First-principles data

Compound  Symmetry  Case  Method  Ionisation energy [eV]
Ga2SiS  I-42d  (110) surface, 7.8 Å film  r²SCAN+D3(BJ)-ATM  5.3